First-principles data

| Formula | Symmetry | Case | Method | Electron affinity [eV] |
|---|---|---|---|---|
| CdMn2Br6 | - | Se_{Br} in a sheet, sublattice concentration 1/24 | r²SCAN | 5.98 |
| SrCaO2 | P4/mmm | (110) facet, 22.3 Å thick | DFT-LDA | 0.45 |